Simulation summary

Nb2AlC MAX phase in P63/mmc, (10-10) surface
functional: r2SCAN meta-GGA
remark: on (10−10), with the saddle 0.36 eV below the gas
energy barrier for dissociating gaseous H$_{2}$O on the surface (r²SCAN): 0.00 eV

Sc10In3Te3 in P-62m, (0001) surface
functional: r2SCAN meta-GGA
remark: on the Sc side of (0001), with the saddle 0.64 eV below the gas
energy barrier for dissociating gaseous H$_{2}$O on the surface (r²SCAN): 0.00 eV

cubic GaPdSn in F$\bar{4}$3m, (111) surface
functional: r2SCAN meta-GGA
remark: on the Ga side of (111), O next to Ga, H to Pd
energy barrier for dissociating gaseous H$_{2}$O on the surface (r²SCAN): 0.46 eV
E$_{a}$(H$_{2}$O* dissociation, r2SCAN): 0.87 eV
r2SCAN transition-state energy for H$_{2}$O dissociation: 0.464 eV

tetragonal Mn2B in I4/mcm, (211) surface
functional: r2SCAN meta-GGA
remark: on (211)
energy barrier for dissociating gaseous H$_{2}$O on the surface (r²SCAN): 0.00 eV

tetragonal GdIn$_{5}$Ru in P4/mmm, (001) surface
functional: r2SCAN meta-GGA
remark: on the GdIn side of (001), with the saddle 0.05 eV below the gas
energy barrier for dissociating gaseous H$_{2}$O on the surface (r²SCAN): 0.00 eV

bcc tantalum metal, (211) surface
functional: r2SCAN meta-GGA
remark: on (211), with the saddle 0.75 eV below the gas
energy barrier for dissociating gaseous H$_{2}$O on the surface (r²SCAN): 0.00 eV

monoclinic C$_{3}$Hf$_{8}$N$_{2}$ in C2/m, (221) surface
functional: r2SCAN meta-GGA
remark: on (221), with the saddle 0.76 eV below the gas
energy barrier for dissociating gaseous H$_{2}$O on the surface (r²SCAN): 0.00 eV

tetragonal tristrontium silicate in I4/mcm, (112) surface
functional: the study of a molecule's splitting in DFT (r2SCAN, on a path from the gas that only a learned potential relaxed)
remark: on (112)
energy barrier for dissociating gaseous H$_{2}$O on the surface (r²SCAN): 0.00 eV

monoclinic Nd$_{5}$Te$_{6}$ in C2/m, (10$\bar{1}$) surface
functional: r2SCAN meta-GGA
remark: on (10−1), O next to Nd, H to Te
energy barrier for dissociating gaseous H$_{2}$O on the surface (r²SCAN): 0.45 eV
E$_{a}$(H$_{2}$O* dissociation, r2SCAN): 1.26 eV
r2SCAN transition-state energy for H$_{2}$O dissociation: 0.448 eV
r2SCAN final-state (FS) energy of H$_{2}$O split into neighbouring adsorbates: 0.29 eV

tetragonal Pd$_{5}$SiTi in P4/mmm, (112) surface
functional: r2SCAN meta-GGA
remark: on (112), with the saddle 0.55 eV below the gas
energy barrier for dissociating gaseous H$_{2}$O on the surface (r²SCAN): 0.00 eV

orthorhombic GeNiSb in Pbca, (001) surface
functional: r2SCAN meta-GGA
remark: on (001), O next to Sb, H to Ni
energy barrier for dissociating gaseous H$_{2}$O on the surface (r²SCAN): 0.79 eV
E$_{a}$(H$_{2}$O* dissociation, r2SCAN): 1.07 eV
r2SCAN transition-state energy for H$_{2}$O dissociation: 0.79 eV
r2SCAN final-state (FS) energy of H$_{2}$O split into neighbouring adsorbates: -0.15 eV

monoclinic Cu$_{2}$Ge$_{4}$Tb$_{3}$ in C2/m, (001) surface
functional: r2SCAN meta-GGA
remark: on (001), with the saddle 0.54 eV below the gas
energy barrier for dissociating gaseous H$_{2}$O on the surface (r²SCAN): 0.00 eV